compound; symmetry; system; method; remark; result
(010)-oriented Al2 In3 P5 surface; Cm, monoclinic; film 4.0 angstroms in thickness; GGA-PBEsol; -; surface energy 0.66 J/m2
Sc6 Si1 Sn2 Zn6; C2/m, monoclinic; -; OFR2; -; computed band gap 0.00 eV
Br1 Cl2 Cs2 I1 Pb1; Fmm2, orthorhombic; -; DFT-LDA; doubtful: it includes the strain energy of another functional's geometry; energy of mixing from Cs2PbCl2Br2 and Cs2PbCl2I2 in the I4/mmm structure 2.868 meV/atom
Hf6Zn4InPb; I4/mmm; -; vdW-DF2; -; energy of formation -0.01 eV/atom